Computed values

Within rev-vdW-DF2//r2SCAN+rVV10, H-terminated Ge(110) (one H per top Ge) with 17.7 O per nm² adsorbed (cell area 1.36 nm²) (remark: a rebuilt layer, which a real surface needn't reach; r2SCAN+rVV10 missed its lab check on level shifts) is found to have a vacuum level offset between the modified and unmodified surfaces (modified minus unmodified), referenced to the bulk-like region of the slab of 1.95 eV. Within HSE06//r2SCAN+rVV10, a reconstructed hydroxylated tetragonal SrTiO$_{3}$(001), SrO-terminated, with OH bridging two Sr and lattice OH, after adsorbing 6.6 HF per nm² (cell area 1.21 nm²) (remark: a rebuilt layer, which a real surface needn't reach) is found to have a vacuum level offset between the modified and unmodified surfaces (modified minus unmodified), referenced to the bulk-like region of the slab of 1.40 eV. Within r2SCAN+rVV10, HCl/MgO(100) (8.5 molecules nm⁻² adsorbed on the clean surface) (cell area 1.41 nm²) (remark: a rebuilt layer, which a real surface needn't reach) is found to have a vacuum level offset between the modified and unmodified surfaces (modified minus unmodified), referenced to the bulk-like region of the slab of 1.86 eV. F-covered α-quartz SiO$_{2}$(0001) (9.7 F nm⁻²) with 4.2 HF nm⁻² adsorbed (cell area 1.44 nm²) was studied in HSE06//r2SCAN+rVV10 (remark: a rebuilt layer, which a real surface needn't reach), where its vacuum level offset between the modified and unmodified surfaces (modified minus unmodified), referenced to the bulk-like region of the slab equals 0.06 eV. AlN(10$\bar{1}$0):F,H (one F per top Al, one H per top N) with 1.1 N nm⁻² each swapped for 3 F (cell area 0.93 nm²) was studied in rev-vdW-DF2//r2SCAN+rVV10 (remark: a rebuilt layer, which a real surface needn't reach), where its vacuum level offset between the modified and unmodified surfaces (modified minus unmodified), referenced to the bulk-like region of the slab equals 0.29 eV. Within RPBE//r2SCAN+rVV10, initially bare 4H-SiC(11$\bar{2}$0) slab + 14.9 O nm⁻² (cell area 1.07 nm²) (remark: a lower structure may exist; a rebuilt layer, which a real surface needn't reach; r2SCAN+rVV10 missed its lab check on level shifts) is found to have a vacuum level offset between the modified and unmodified surfaces (modified minus unmodified), referenced to the bulk-like region of the slab of 0.76 eV.